Computed values

compound & space group & system & theory & remark & result \\
\hline
tetragonal CrF₃O & P4₁, tetragonal & neutral missing F atom (site 2 of 3), 40-atom cell, from the pure elements & PBEsol & - & E_form 3.07 eV \\
Pd5In6 & C2/m & neutral Pd vacancy (site 2 of 3), 33-atom cell, Pd-rich & r²SCAN & - & E_form 1.10 eV \\
triclinic BaBiCuSe₃ & P1̄, triclinic & - & r²SCAN & - & length of lattice vector a 4.211 Å; lattice constant b 9.019 Å; length of lattice vector c 9.225 Å \\
Sr2Zr2Sb2OF2 & I4/mmm & neutral Sr vacancy, 36-atom cell, from the pure elements & optB88-vdW & doubtful: it includes the strain energy of another functional's geometry & E_form 4.33 eV \\
beta-SiZr & Cmcm, orthorhombic & (100) face, 7.5 Å film & r²SCAN & - & density of states N(E) averaged over approximately EF ± 0.2 eV 0.680 states/eV per atom \\
rhombohedral P₂S₆Ti & R3, rhombohedral & neutral missing Ti atom, 36-atom cell, from the pure elements & MACE-MPA-0 (machine-learned potential) & doubtful: it includes the strain energy of another functional's geometry & E_form 6.62 eV \\
monoclinic CdK₂N₁₂ & C2/m, monoclinic & neutral O interstitial defect, 45-atom cell & vdW-DF2 & - & total magnetization of the cell 2 μ_B; max. atomic spin moment ms 0.823 μ_B \\
monoclinic AuCsSe₂Te & C2/c, monoclinic & (001) face, 14.5 Å film & HSE06 & - & electron affinity χ 3.02 eV \\